Simulation summary

We ran r²SCAN on Li6Be3Si2Ge in Imm2 and found that its longitudinal acoustic velocity (polycrystalline average) is 8.064 km s⁻¹, its transverse acoustic velocity vT in polycrystalline form is 5.243 km s⁻¹ and its θD from elastic constants is 747.0 K.
We ran r2SCAN+rVV10 on TiNiAl6 in C2 and found that its near-Fermi-level density of states (DOS, window half-width ≈ 0.4 eV) is 0.385 states/eV per atom.
When P replacing C in a sheet of Nb2CSe2 (1/9 substitution) is calculated with SG4, the electron work function is 4.88 eV.
When AgZnCdAlS4 in I-4 is calculated with r²SCAN, the transverse acoustic velocity vT in polycrystalline form is 2.345 km s⁻¹ and the θD from elastic constants is 281.4 K.